Computed values

Crystal & Space group & Functional & Result & measured \\
\hline
KCuPuS3 & Cmcm & r2SCAN meta-GGA & stiffness coefficient c$_{44}$ 5.3 GPa; stiffness coefficient c$_{55}$ 23.9 GPa; stiffness coefficient c$_{66}$ 16.6 GPa & - \\
LaNbO4 & I41/amd & r2SCAN shifted to the HSE06 gap & ordinary refractive index at 589 nm 1.92; index of refraction along c at a wavelength of 589 nm 2.06 & LaNbO4 (C2/c): refractive index 2.087 (at 589 nm, least principal value) \\
hafnium copper germanide (Hf$_{2}$CuGe) & P2$_{1}$/m, monoclinic & r2SCAN meta-GGA & formation energy -0.51 eV atom⁻¹ & - \\
barium palladium bismuth phosphide (BaPd$_{4}$BiP$_{2}$) & P4/mmm, tetragonal & r2SCAN meta-GGA & ε$_{1}$ at 633 nm -9.2; imaginary permittivity ε″ at 633 nm 13 & - \\